Relaxed structures from a DFT study of a vacancy of Sb in GaSb (F-43m)

They can include metastable forms and reference structures, such as a clean host or a free molecule. Learned potentials proposed many of the starting structures, and made any amorphous part.

A periodic cell (Ga108Sb107, net moment 1 μB), relaxed in HSE06:
215
Lattice="0.0002 0 -18.3959 18.3976 0 -0.0002 0 -18.3979 0" pbc="T T T"
Ga 3.055 -15.334 -18.394
Ga 6.123 -12.265 -18.39
Ga 3.07 -9.188 -18.387
Ga 15.331 -9.197 -18.393
Ga 0.007 -6.125 -18.387
Ga 9.136 -3.12 -18.389
Ga 15.333 -3.064 -18.391
Ga 6.07 -0.051 -18.388
Ga 6.15 -6.079 -18.341
Ga 3.106 -3.049 -18.346
Sb 1.527 -16.866 -16.862
Sb 13.797 -16.867 -16.862
Sb 7.582 -16.833 -16.895
Sb 4.589 -13.8 -16.862
Sb 10.721 -13.793 -16.862
Sb 16.862 -13.796 -16.861
Sb 1.531 -10.726 -16.861
Sb 7.657 -10.728 -16.863
Sb 13.79 -10.727 -16.861
Sb 10.718 -7.66 -16.864
Sb 16.864 -7.661 -16.861
Sb 4.601 -7.646 -16.856
Sb 1.541 -4.592 -16.854
Sb 13.792 -4.602 -16.866
Sb 10.722 -1.584 -16.884
Sb 16.872 -1.536 -16.864
Sb 4.664 -1.58 -16.759
Sb 7.577 -4.474 -16.746
Ga 9.363 -18.184 -15.544
Ga 9.132 -6.124 -15.388
Ga 3.091 -18.381 -15.347
Ga 15.349 -18.392 -15.337
Ga 0.004 -15.329 -15.331
Ga 6.07 -15.339 -15.279
Ga 12.264 -15.325 -15.343
Ga 3.06 -12.266 -15.328
Ga 9.183 -12.263 -15.326
Ga 15.329 -12.261 -15.333
Ga 0.01 -9.186 -15.324
Ga 6.124 -9.194 -15.329
Ga 12.251 -9.195 -15.331
Ga 3.109 -6.082 -15.311
Ga 15.333 -6.128 -15.326
Ga 0.017 -3.055 -15.318
Ga 12.292 -3.053 -15.318
Ga 6.447 -2.644 -14.921
Sb 10.739 -4.637 -13.851
Sb 4.662 -16.966 -13.751
Sb 16.872 -16.865 -13.795
Sb 1.551 -13.819 -13.793
Sb 7.656 -13.804 -13.8
Sb 13.793 -13.798 -13.793
Sb 4.594 -10.732 -13.798
Sb 10.722 -10.732 -13.798
Sb 16.871 -10.733 -13.796
Sb 7.656 -7.659 -13.799
Sb 13.799 -7.672 -13.801
Sb 1.553 -7.643 -13.8
Sb 16.872 -4.6 -13.799
Sb 4.664 -4.485 -13.845
Sb 1.561 -1.532 -13.799
Sb 13.826 -1.535 -13.796
Sb 10.723 -16.844 -13.746
Ga 6.444 -0.407 -12.688
Ga 3.104 -15.38 -12.282
Ga 15.333 -15.338 -12.266
Ga 0.01 -12.281 -12.269
Ga 6.125 -12.272 -12.266
Ga 12.251 -12.269 -12.263
Ga 3.06 -9.199 -12.265
Ga 9.183 -9.2 -12.269
Ga 15.332 -9.208 -12.26
Ga 0.004 -6.137 -12.261
Ga 6.07 -6.123 -12.321
Ga 15.349 -3.076 -12.255
Ga 0.016 -0.013 -12.275
Ga 12.291 -0.013 -12.278
Ga 9.136 -15.339 -12.211
Ga 12.274 -6.151 -12.25
Ga 3.086 -3.083 -12.247
Ga 9.422 -3.325 -12.007
Sb 7.578 -16.983 -10.857
Sb 4.663 -1.485 -10.846
Sb 1.541 -16.873 -10.739
Sb 13.792 -16.862 -10.729
Sb 4.602 -13.818 -10.739
Sb 10.718 -13.802 -10.731
Sb 16.865 -13.803 -10.733
Sb 1.532 -10.738 -10.733
Sb 7.657 -10.734 -10.734
Sb 13.791 -10.738 -10.732
Sb 4.59 -7.66 -10.736
Sb 10.723 -7.674 -10.732
Sb 16.863 -7.67 -10.732
Sb 1.526 -4.599 -10.732
Sb 7.581 -4.633 -10.698
Sb 13.8 -4.601 -10.73
Sb 10.738 -1.48 -10.695
Sb 16.872 -1.532 -10.731
Ga 6.149 -15.387 -9.252
Ga 9.132 -18.341 -9.208
Ga 0.007 -15.341 -9.206
Ga 12.253 -15.33 -9.197
Ga 3.071 -12.277 -9.207
Ga 9.189 -12.268 -9.196
Ga 15.331 -12.27 -9.2
Ga 0.001 -9.205 -9.197
Ga 6.124 -9.197 -9.207
Ga 12.264 -9.205 -9.194
Ga 3.057 -6.131 -9.2
Ga 9.201 -6.146 -9.185
Ga 15.335 -6.14 -9.192
Ga 0.003 -3.069 -9.194
Ga 12.274 -3.081 -9.181
Ga 6.07 -3.009 -9.208
Ga 3.109 -0.019 -9.249
Ga 15.333 -0.004 -9.203
Sb 4.601 -16.872 -7.685
Sb 10.717 -16.864 -7.671
Sb 16.864 -16.868 -7.67
Sb 1.533 -13.803 -7.67
Sb 7.655 -13.821 -7.691
Sb 13.795 -13.801 -7.668
Sb 4.596 -10.734 -7.671
Sb 10.725 -10.735 -7.665
Sb 16.862 -10.735 -7.666
Sb 1.531 -7.668 -7.663
Sb 7.654 -7.67 -7.661
Sb 13.795 -7.668 -7.663
Sb 4.59 -4.594 -7.671
Sb 10.723 -4.599 -7.657
Sb 16.863 -4.599 -7.661
Sb 1.552 -1.531 -7.688
Sb 7.656 -1.532 -7.672
Sb 13.799 -1.53 -7.66
Ga 3.07 -15.341 -6.143
Ga 9.189 -15.329 -6.135
Ga 15.33 -15.335 -6.135
Ga 0.001 -12.269 -6.134
Ga 6.13 -12.277 -6.145
Ga 12.263 -12.267 -6.133
Ga 3.067 -9.201 -6.13
Ga 9.195 -9.202 -6.13
Ga 15.332 -9.202 -6.13
Ga 0.001 -6.133 -6.127
Ga 6.124 -6.123 -6.134
Ga 12.264 -6.137 -6.127
Ga 3.061 -3.065 -6.132
Ga 9.183 -3.061 -6.131
Ga 15.332 -3.07 -6.124
Ga 0.01 -0.006 -6.145
Ga 6.124 -0.001 -6.137
Ga 12.25 0 -6.137
Sb 1.531 -16.867 -4.605
Sb 7.657 -16.865 -4.603
Sb 13.79 -16.867 -4.605
Sb 4.595 -13.802 -4.604
Sb 10.725 -13.799 -4.602
Sb 16.862 -13.8 -4.602
Sb 1.53 -10.732 -4.6
Sb 7.656 -10.731 -4.601
Sb 13.794 -10.733 -4.599
Sb 4.596 -7.66 -4.597
Sb 10.725 -7.666 -4.597
Sb 16.862 -7.666 -4.597
Sb 1.532 -4.597 -4.593
Sb 7.657 -4.597 -4.597
Sb 13.791 -4.599 -4.593
Sb 4.594 -1.533 -4.599
Sb 10.722 -1.533 -4.6
Sb 16.871 -1.535 -4.598
Ga 15.329 -18.395 -3.071
Ga 0 -15.333 -3.069
Ga 6.123 -15.339 -3.066
Ga 12.262 -15.33 -3.069
Ga 3.066 -12.265 -3.067
Ga 9.194 -12.263 -3.069
Ga 15.332 -12.265 -3.067
Ga 0.001 -9.197 -3.062
Ga 6.13 -9.187 -3.055
Ga 12.263 -9.199 -3.065
Ga 3.071 -6.124 -3.054
Ga 9.189 -6.135 -3.064
Ga 15.331 -6.131 -3.062
Ga 0.011 -3.061 -3.051
Ga 6.125 -3.065 -3.06
Ga 12.251 -3.068 -3.063
Ga 3.06 -0.003 -3.065
Ga 9.183 -0.005 -3.068
Sb 4.589 -16.867 -1.531
Sb 10.72 -16.866 -1.539
Sb 16.862 -16.867 -1.536
Sb 1.53 -13.796 -1.536
Sb 7.652 -13.793 -1.539
Sb 13.794 -13.798 -1.535
Sb 4.595 -10.727 -1.531
Sb 10.725 -10.73 -1.534
Sb 16.862 -10.73 -1.532
Sb 1.533 -7.661 -1.529
Sb 13.795 -7.664 -1.531
Sb 7.655 -7.641 -1.511
Sb 4.602 -4.592 -1.514
Sb 10.717 -4.6 -1.53
Sb 16.865 -4.598 -1.529
Sb 1.552 -1.537 -1.512
Sb 7.656 -1.531 -1.528
Sb 13.793 -1.538 -1.534
Ga 12.263 -18.386 -0.007
Ga 9.198 -15.32 -0.012
Ga 15.333 -15.329 -0.004
Ga 0 -12.262 0.001
Ga 12.262 -12.263 -0.003
Ga 9.189 -9.196 -0.003
Ga 12.253 -6.135 -0.003
Ga 0.004 0 -0.003

A periodic cell (Ga108Sb107, charge +1), relaxed in HSE06:
215
Lattice="0.0002 0 -18.3959 18.3976 0 -0.0002 0 -18.3979 0" pbc="T T T"
Ga 0.003 -18.365 -18.367
Ga 12.268 -18.393 -18.394
Ga 3.054 -15.327 -18.381
Ga 9.199 -15.328 -18.39
Ga 15.344 -15.324 -18.381
Ga -0.002 -12.258 -18.393
Ga 6.108 -12.262 -18.38
Ga 12.284 -12.259 -18.38
Sb 7.66 -16.856 -16.858
Sb 13.802 -16.857 -16.86
Sb 10.736 -13.793 -16.862
Sb 1.529 -10.722 -16.861
Sb 7.673 -10.733 -16.876
Sb 4.597 -7.66 -16.879
Sb 10.726 -7.659 -16.885
Sb 16.855 -7.657 -16.867
Sb 1.524 -4.584 -16.878
Sb 7.66 -4.589 -16.873
Sb 13.796 -4.588 -16.875
Sb 4.588 -1.518 -16.865
Sb 10.729 -1.525 -16.865
Sb 16.865 -1.522 -16.862
Sb 1.513 -16.795 -16.798
Sb 4.568 -13.788 -16.837
Sb 16.876 -13.779 -16.839
Sb 13.821 -10.725 -16.843
Ga 6.159 -9.17 -15.357
Ga 12.253 -9.193 -15.35
Ga 3.082 -6.102 -15.36
Ga 3.055 -18.38 -15.329
Ga 9.198 -18.389 -15.329
Ga 15.343 -18.379 -15.325
Ga 6.118 -15.327 -15.329
Ga 12.27 -15.325 -15.326
Ga 3.001 -12.283 -15.296
Ga 9.202 -12.262 -15.33
Ga 15.358 -12.259 -15.29
Ga 18.359 -9.223 -15.34
Ga 9.208 -6.115 -15.348
Ga 15.318 -6.125 -15.338
Ga 6.132 -3.05 -15.34
Ga 12.271 -3.052 -15.335
Ga 18.395 -3.06 -15.329
Ga 0.014 -15.207 -15.207
Sb 10.736 -16.859 -13.796
Sb 4.571 -16.836 -13.791
Sb 16.875 -16.836 -13.781
Sb 7.666 -13.801 -13.803
Sb 13.798 -13.786 -13.788
Sb 4.632 -10.769 -13.831
Sb 10.738 -10.731 -13.805
Sb 7.682 -7.655 -13.807
Sb 1.474 -7.62 -13.843
Sb 13.757 -7.641 -13.822
Sb 4.597 -4.584 -13.803
Sb 10.726 -4.577 -13.804
Sb 16.855 -4.596 -13.806
Sb 1.527 -1.524 -13.799
Sb 7.651 -1.512 -13.797
Sb 13.805 -1.519 -13.798
Sb 16.886 -10.714 -13.725
Sb 1.445 -13.56 -13.566
Ga 3.316 -8.925 -12.538
Ga 6.109 -18.38 -12.263
Ga 12.283 -18.379 -12.261
Ga 18.396 -18.392 -12.26
Ga 3 -15.295 -12.289
Ga 9.203 -15.33 -12.262
Ga 15.36 -15.286 -12.26
Ga 12.268 -12.253 -12.254
Ga 9.222 -9.185 -12.277
Ga 15.289 -9.158 -12.305
Ga 6.159 -6.106 -12.293
Ga 12.253 -6.112 -12.27
Ga 3.058 -3.059 -12.267
Ga 15.331 -3.063 -12.266
Ga 9.197 -3.043 -12.272
Ga 6.18 -12.248 -12.249
Ga 18.359 -6.122 -12.24
Ga 0.067 -11.785 -11.798
Sb 4.643 -13.842 -10.774
Sb 1.53 -16.858 -10.728
Sb 7.677 -16.878 -10.735
Sb 13.821 -16.838 -10.726
Sb 10.738 -13.802 -10.733
Sb 16.885 -13.713 -10.718
Sb 7.712 -10.731 -10.732
Sb 13.81 -10.729 -10.734
Sb 10.737 -7.658 -10.732
Sb 16.885 -7.737 -10.749
Sb 4.632 -7.631 -10.694
Sb 1.529 -4.601 -10.741
Sb 7.673 -4.587 -10.73
Sb 13.82 -4.62 -10.738
Sb 4.591 -1.531 -10.733
Sb 10.75 -1.532 -10.731
Sb 16.864 -1.531 -10.734
Ga 0.067 -9.663 -9.677
Ga 6.166 -15.364 -9.171
Ga 12.25 -15.351 -9.193
Ga 18.36 -15.335 -9.232
Ga 9.222 -12.278 -9.185
Ga 15.283 -12.304 -9.159
Ga 6.18 -9.213 -9.215
Ga 12.268 -9.209 -9.21
Ga 3.001 -6.166 -9.181
Ga 15.357 -6.172 -9.205
Ga 9.202 -6.133 -9.201
Ga 6.108 -3.082 -9.201
Ga 12.284 -3.082 -9.204
Ga 18.396 -3.07 -9.206
Ga 3.058 -0.004 -9.198
Ga 9.197 -0.025 -9.192
Ga 15.333 0 -9.198
Ga 3.353 -12.561 -8.903
Sb 1.446 -7.896 -7.903
Sb 16.885 -10.746 -7.751
Sb 4.6 -16.879 -7.662
Sb 10.724 -16.885 -7.661
Sb 16.858 -16.861 -7.664
Sb 7.683 -13.808 -7.656
Sb 10.738 -10.731 -7.661
Sb 7.666 -7.66 -7.662
Sb 13.798 -7.674 -7.677
Sb 4.568 -4.625 -7.676
Sb 10.736 -4.601 -7.67
Sb 16.875 -4.623 -7.684
Sb 7.65 -1.553 -7.668
Sb 1.527 -1.537 -7.668
Sb 13.807 -1.542 -7.669
Sb 1.475 -13.841 -7.623
Sb 13.754 -13.822 -7.642
Sb 4.643 -10.689 -7.622
Ga 0.014 -6.255 -6.257
Ga 3 -9.174 -6.168
Ga 15.36 -9.203 -6.178
Ga 3.085 -15.359 -6.105
Ga 9.208 -15.349 -6.115
Ga 15.32 -15.336 -6.128
Ga 6.166 -12.292 -6.1
Ga 12.25 -12.27 -6.113
Ga 18.36 -12.232 -6.129
Ga 9.203 -9.201 -6.134
Ga 6.118 -6.134 -6.137
Ga 12.27 -6.136 -6.138
Ga 3.054 -3.081 -6.136
Ga 9.199 -3.073 -6.135
Ga 15.343 -3.082 -6.14
Ga 6.133 -0.016 -6.123
Ga 12.272 -0.012 -6.129
Ga 18.396 0 -6.139
Sb 1.514 -4.664 -4.669
Sb 1.526 -16.874 -4.59
Sb 7.659 -16.873 -4.591
Sb 13.798 -16.872 -4.592
Sb 4.599 -13.802 -4.585
Sb 10.724 -13.803 -4.579
Sb 16.858 -13.8 -4.604
Sb 1.53 -10.735 -4.606
Sb 7.677 -10.729 -4.586
Sb 13.821 -10.737 -4.626
Sb 4.571 -7.672 -4.628
Sb 10.736 -7.668 -4.605
Sb 16.875 -7.682 -4.628
Sb 7.66 -4.604 -4.608
Sb 13.801 -4.603 -4.607
Sb 4.587 -1.545 -4.6
Sb 10.729 -1.538 -4.601
Sb 16.867 -1.537 -4.606
Ga 6.132 -15.341 -3.05
Ga 12.272 -15.334 -3.054
Ga 18.396 -15.325 -3.066
Ga 3.058 -12.265 -3.062
Ga 15.333 -12.265 -3.066
Ga 6.109 -9.2 -3.084
Ga 12.283 -9.203 -3.085
Ga 18.396 -9.203 -3.072
Ga 3.054 -6.133 -3.083
Ga 9.198 -6.134 -3.075
Ga 15.343 -6.138 -3.086
Ga 0.003 -3.095 -3.099
Ga 6.133 -3.068 -3.07
Ga 12.267 -3.069 -3.071
Ga 3.066 -0.007 -3.059
Ga 9.202 -0.004 -3.062
Ga 15.336 -0.005 -3.061
Ga 9.197 -12.271 -3.041
Sb 7.651 -7.666 -1.554
Sb 4.587 -16.863 -1.521
Sb 10.73 -16.863 -1.528
Sb 16.867 -16.857 -1.529
Sb 1.527 -13.795 -1.529
Sb 7.65 -13.796 -1.513
Sb 13.807 -13.795 -1.524
Sb 4.59 -10.73 -1.535
Sb 10.75 -10.732 -1.535
Sb 16.864 -10.73 -1.535
Sb 1.527 -7.664 -1.542
Sb 13.805 -7.666 -1.547
Sb 4.588 -4.597 -1.548
Sb 10.729 -4.598 -1.542
Sb 16.865 -4.601 -1.544
Sb 1.519 -1.53 -1.536
Sb 7.661 -1.531 -1.535
Sb 13.796 -1.531 -1.535
Ga 6.133 -18.394 0.002
Ga 3.058 -9.196 -0.008
Ga 9.197 -9.191 -0.024
Ga 15.331 -9.197 -0.004
Ga 6.132 -6.123 -0.016
Ga 12.27 -6.128 -0.015
Ga 18.395 -6.133 -0.006
Ga 3.066 -3.055 -0.011
Ga 9.202 -3.061 -0.006
Ga 15.336 -3.059 -0.008

A periodic cell (Ga108Sb107, net moment 1 μB), relaxed in HSE06:
215
Lattice="0.0002 0 -18.3959 18.3976 0 -0.0002 0 -18.3979 0" pbc="T T T"
Ga 15.313 -15.311 -18.381
Ga 18.145 -18.144 -18.134
Sb 7.639 -16.88 -16.892
Sb 13.789 -16.865 -16.864
Sb 4.592 -13.831 -16.893
Sb 10.72 -13.8 -16.875
Sb 16.866 -13.788 -16.864
Sb 1.537 -10.728 -16.872
Sb 7.665 -10.742 -16.876
Sb 13.801 -10.719 -16.875
Sb 4.602 -7.666 -16.866
Sb 10.743 -7.664 -16.876
Sb 16.881 -7.638 -16.892
Sb 1.568 -4.572 -16.892
Sb 7.667 -4.6 -16.866
Sb 13.832 -4.591 -16.893
Sb 4.574 -1.567 -16.891
Sb 10.729 -1.536 -16.873
Sb 1.586 -16.841 -16.817
Sb 16.842 -1.585 -16.817
Ga 3.068 -12.283 -15.357
Ga 12.284 -3.066 -15.357
Ga 15.314 -18.377 -15.304
Ga 6.133 -15.342 -15.343
Ga 12.253 -15.326 -15.331
Ga 18.378 -15.313 -15.304
Ga 9.196 -12.267 -15.332
Ga 15.327 -12.252 -15.331
Ga 0.007 -9.18 -15.349
Ga 6.135 -9.207 -15.339
Ga 12.268 -9.195 -15.332
Ga 3.075 -6.124 -15.337
Ga 9.208 -6.134 -15.339
Ga 15.343 -6.132 -15.343
Ga 0.048 -3.097 -15.311
Ga 6.125 -3.073 -15.337
Ga 3.098 -0.046 -15.311
Ga 9.181 -0.006 -15.349
Sb 4.605 -16.868 -13.798
Sb 10.716 -16.869 -13.811
Sb 16.861 -16.86 -13.778
Sb 1.54 -13.789 -13.789
Sb 7.66 -13.805 -13.803
Sb 13.793 -13.792 -13.803
Sb 4.6 -10.75 -13.814
Sb 10.733 -10.732 -13.802
Sb 16.87 -10.715 -13.811
Sb 1.54 -7.664 -13.802
Sb 7.673 -7.672 -13.807
Sb 13.806 -7.659 -13.803
Sb 4.608 -4.607 -13.794
Sb 10.751 -4.598 -13.814
Sb 16.869 -4.604 -13.798
Sb 1.538 -1.537 -13.776
Sb 7.665 -1.539 -13.802
Sb 13.79 -1.539 -13.789
Ga 12.246 -18.394 -12.264
Ga 3.07 -15.339 -12.263
Ga 9.193 -15.336 -12.265
Ga 15.319 -15.318 -12.255
Ga 6.13 -12.273 -12.266
Ga 12.263 -12.262 -12.262
Ga 18.395 -12.245 -12.264
Ga 3.069 -9.215 -12.275
Ga 9.202 -9.201 -12.265
Ga 15.337 -9.193 -12.265
Ga 0.008 -6.137 -12.263
Ga 6.144 -6.143 -12.264
Ga 12.274 -6.129 -12.266
Ga 3.079 -3.078 -12.255
Ga 9.217 -3.067 -12.275
Ga 15.34 -3.069 -12.263
Ga 0.002 -0.001 -12.25
Ga 6.138 -0.007 -12.263
Sb 1.537 -16.864 -10.727
Sb 7.665 -16.871 -10.726
Sb 13.782 -16.862 -10.735
Sb 4.598 -13.804 -10.727
Sb 10.728 -13.801 -10.733
Sb 16.863 -13.781 -10.735
Sb 1.539 -10.729 -10.714
Sb 7.667 -10.739 -10.735
Sb 13.801 -10.727 -10.733
Sb 4.606 -7.686 -10.743
Sb 10.74 -7.666 -10.735
Sb 16.871 -7.664 -10.726
Sb 1.537 -4.604 -10.729
Sb 7.688 -4.605 -10.743
Sb 13.805 -4.597 -10.727
Sb 4.605 -1.536 -10.729
Sb 10.731 -1.538 -10.714
Sb 16.865 -1.535 -10.727
Ga 0 -15.319 -9.208
Ga 6.129 -15.341 -9.191
Ga 12.255 -15.331 -9.19
Ga 3.063 -12.283 -9.181
Ga 9.197 -12.27 -9.195
Ga 15.332 -12.254 -9.19
Ga 0.009 -9.182 -9.177
Ga 6.136 -9.212 -9.194
Ga 12.271 -9.196 -9.195
Ga 3.075 -6.152 -9.213
Ga 9.213 -6.135 -9.194
Ga 15.342 -6.128 -9.191
Ga 0.017 -3.059 -9.193
Ga 6.153 -3.074 -9.213
Ga 12.284 -3.062 -9.18
Ga 3.06 -0.015 -9.193
Ga 9.183 -0.008 -9.177
Ga 15.32 0.001 -9.208
Sb 4.591 -16.878 -7.66
Sb 10.722 -16.869 -7.654
Sb 16.849 -16.848 -7.7
Sb 7.662 -13.805 -7.66
Sb 13.792 -13.791 -7.664
Sb 4.599 -10.744 -7.656
Sb 10.735 -10.734 -7.667
Sb 16.87 -10.721 -7.654
Sb 7.677 -7.676 -7.667
Sb 13.806 -7.66 -7.66
Sb 4.627 -4.626 -7.706
Sb 10.745 -4.598 -7.656
Sb 16.879 -4.589 -7.661
Sb 1.531 -13.822 -7.642
Sb 1.543 -7.639 -7.638
Sb 1.536 -1.535 -7.649
Sb 7.64 -1.542 -7.638
Sb 13.823 -1.53 -7.641
Ga 18.365 -18.363 -6.16
Ga 3.11 -3.109 -6.172
Ga 3.058 -15.378 -6.1
Ga 9.181 -15.342 -6.116
Ga 15.331 -15.33 -6.142
Ga 0.004 -12.265 -6.127
Ga 6.128 -12.284 -6.117
Ga 12.262 -12.262 -6.125
Ga 3.073 -9.199 -6.127
Ga 9.207 -9.206 -6.126
Ga 15.343 -9.18 -6.117
Ga 0.014 -6.083 -6.092
Ga 6.143 -6.142 -6.139
Ga 12.285 -6.127 -6.117
Ga 9.2 -3.071 -6.126
Ga 15.379 -3.057 -6.1
Ga 6.084 -0.013 -6.092
Ga 12.266 -0.003 -6.127
Sb 1.534 -16.953 -4.564
Sb 7.64 -16.887 -4.584
Sb 13.803 -16.863 -4.603
Sb 4.584 -13.828 -4.586
Sb 10.727 -13.806 -4.595
Sb 16.864 -13.802 -4.603
Sb 1.536 -10.73 -4.595
Sb 7.664 -10.741 -4.595
Sb 13.806 -10.726 -4.595
Sb 4.607 -7.666 -4.602
Sb 10.742 -7.663 -4.595
Sb 16.888 -7.639 -4.584
Sb 7.667 -4.606 -4.602
Sb 13.829 -4.583 -4.586
Sb 1.568 -4.526 -4.563
Sb 4.528 -1.567 -4.563
Sb 10.731 -1.535 -4.595
Sb 16.954 -1.532 -4.565
Ga 0.035 -15.334 -3.103
Ga 12.265 -15.34 -3.066
Ga 3.065 -12.271 -3.065
Ga 9.17 -12.3 -3.06
Ga 15.341 -12.264 -3.066
Ga 0.02 -9.185 -3.057
Ga 6.135 -9.2 -3.065
Ga 12.3 -9.169 -3.06
Ga 3.088 -6.116 -3.076
Ga 9.201 -6.134 -3.065
Ga 6.117 -3.086 -3.076
Ga 12.272 -3.064 -3.065
Ga 9.185 -0.019 -3.057
Ga 15.335 -0.034 -3.103
Ga 6.003 -15.468 -3.044
Ga 15.468 -6.003 -3.045
Ga 0.51 -2.589 -2.973
Ga 2.589 -0.511 -2.972
Sb 4.368 -17.114 -1.607
Sb 16.836 -16.835 -1.584
Sb 7.597 -13.869 -1.551
Sb 13.87 -7.596 -1.551
Sb 17.114 -4.368 -1.607
Sb 10.724 -16.869 -1.538
Sb 1.529 -13.805 -1.535
Sb 13.791 -13.79 -1.54
Sb 4.599 -10.734 -1.536
Sb 10.732 -10.731 -1.545
Sb 16.87 -10.723 -1.538
Sb 7.664 -7.663 -1.533
Sb 1.543 -7.638 -1.534
Sb 4.581 -4.58 -1.523
Sb 10.735 -4.598 -1.536
Sb 7.639 -1.542 -1.534
Sb 13.806 -1.528 -1.535
Ga 3.085 -15.377 -0.064
Ga 15.378 -3.085 -0.064
Ga 2.945 -2.943 -0.146
Ga 9.181 -15.34 -0.009
Ga 0.004 -12.26 -0.006
Ga 6.129 -12.282 -0.011
Ga 12.259 -12.258 -0.001
Ga 3.067 -9.19 -0.011
Ga 9.201 -9.2 -0.006
Ga 15.34 -9.18 -0.009
Ga 0.008 -6.071 -0.02
Ga 6.125 -6.124 -0.001
Ga 12.283 -6.128 -0.011
Ga 9.19 -3.066 -0.011
Ga 6.072 -0.007 -0.02
Ga 12.26 -0.003 -0.006
